DFT results

Q: What does r2SCAN+rVV10 on r2SCAN geometries give for an extra Bi atom in amorphous Si3N4 (charge +2, Fermi level at mid-gap, mean over cells' lowest sites) (remark: not checked against measurements; a learned potential made the glass; the guest binds to a flaw of the glass in some cells)?
A: The solution energy referenced to bulk Bi is 3.95 eV and the E_sol vs. isolated Bi atom is 1.41 eV.

Q: What does transition-state theory on HSE06-D3(BJ)//r2SCAN+rVV10 give for the reaction N-AlEt2* + N2H4 → N-AlEt(NHNH2)* + C2H6 (co-reactant's ligand exchange; following N-H* + AlEt3 → N-AlEt2* + C2H6; the grafted Al is bonded to one N and one NH2 of the surface) on AlN (10-10) surface, NH2:Al = 1:1 and H:N = 1:1 in the top layer, NH2 on Al and H on N (0.93 nm² supercell) (remark: r2SCAN+rVV10 missed its lab check on barriers)?
A: The log10(k/s⁻¹) from the adsorbed state at 100 °C is -6.2, the log10(k/s⁻¹) from the adsorbed state at 200 °C is -2.3, the log10(k/s⁻¹) from the adsorbed state at 300 °C is 0.3 and the log10(k/s⁻¹) from the adsorbed state at 400 °C is 2.1.

Task: estimate the r2SCAN+rVV10//rev-vdW-DF2 result for adsorbed cyclo-CH(CH3)CH2CH2CH2CH2 on the (211) surface of iridium (remark: the same calculation in rev-vdW-DF2 missed its lab check).
Answer: adsorbate binding energy (negative = attractive) -1.09 eV and ΔEf [CH4(g)/H2(g) reference] 3.47 eV

Q: What does rev-vdW-DF2 give for a 5-atom Rh cluster on bare α-Al2O3(0001) (lowest form found, unreacted with the surface) (remark: the same calculation in r2SCAN+rVV10 missed its lab check; the flat form isn't level)?
A: The Eb = [n E_adatom/slab − E_cluster/slab − (n − 1) E_slab]/n is 1.66 eV, the detachment energy of one atom to an isolated adatom is 2.18 eV, the formation energy per atom relative to the bulk metal is 2.15 eV, the binding energy per atom relative to free atoms (positive = bound) is 3.96 eV and the dissociation energy into adsorbed 3-atom and 2-atom clusters is 3.63 eV.